| Formula | Symmetry | System | Functional | Remark | Formation energy [eV] |
|---|---|---|---|---|---|
| zinc-blende GaSb | F-43m | neutral Sb-on-Ga antisite, 32-atom cell, Sb-rich | PBE | doubtful | 1.13 |
| tetragonal BaCa2PbO | No. 123 | neutral Ba vacancy, 30-atom cell, from the pure elements | PBE | - | 1.60 |
| tetragonal MgGaN | No. 129 | neutral interstitial H, 24-atom cell, from the pure elements | PBE+D3(BJ) | doubtful: it includes the strain energy of another functional's geometry | 0.39 |
| monoclinic Sc3In3AlN7 | No. 8 | neutral Sc vacancy (site 2 of 3), 28-atom cell, from the pure elements | PBE | doubtful: it includes the strain energy of another functional's geometry | 8.77 |
| Zr3Ag4Ge2 | P31m | neutral Ag vacancy (9-fold site), 27-atom cell, from the pure elements | WC | doubtful: it includes the strain energy of another functional's geometry | 0.72 |
| hexagonal ordered W0.5Mo0.5Se2 | No. 187 | neutral native Se interstitial, 24-atom cell, from the pure elements | rev-vdW-DF2 | - | 3.79 |
| FeB-type HfSi | Pnma | neutral Hf interstitial, 32-atom cell, Hf-rich | SevenNet-l3i5 (machine-learned potential) | - | 6.01 |
| monoclinic Li2Zn2GaSb | No. 6 | neutral antisite Ga on the Sb sublattice (next to 6 Li and 5 Zn), 36-atom cell, from the pure elements | MACE-MPA-0 (machine-learned potential) | - | 0.29 |
| tetragonal Mn5Fe3 | No. 139 | neutral Mn vacancy (next to 4 Fe and 8 Mn), 32-atom cell, Mn-rich | PBEsol | doubtful | 2.59 |
| triclinic Ge5Si2 | No. 2 | neutral Si vacancy (next to 3 Ge and 1 Si), 28-atom cell, Ge-rich | PBEsol | - | 2.58 |
| trigonal In2AlP3 | No. 156 | neutral In vacancy (site 2 of 2), 24-atom cell, from the pure elements | vdW-DF-C09 | doubtful | 3.72 |
| orthorhombic KTiO3 | No. 25 | neutral interstitial H, 30-atom cell, from the pure elements | SCAN | doubtful: it includes the strain energy of another functional's geometry | -2.37 |
| C16 Zr2Fe | - | neutral native Fe interstitial, 24-atom cell, Fe-rich | LAK | doubtful: it includes the strain energy of another functional's geometry | 2.03 |
| trigonal TaSi3C4 | No. 156 | neutral C vacancy (site 1 of 4), 32-atom cell, from the pure elements | r2SCAN | doubtful: it includes the strain energy of another functional's geometry | 0.85 |
| HfSSe | P3m1 | neutral S-on-Se antisite, under +1% of biaxial strain in the (0001) plane, 27-atom cell, from the pure elements | PBE+D3(BJ) | - | -0.51 |
| hexagonal NbS2 | No. 194 | neutral S vacancy, 24-atom cell, S-rich | SevenNet-0 (machine-learned potential) | doubtful: it includes the strain energy of another functional's geometry | 2.19 |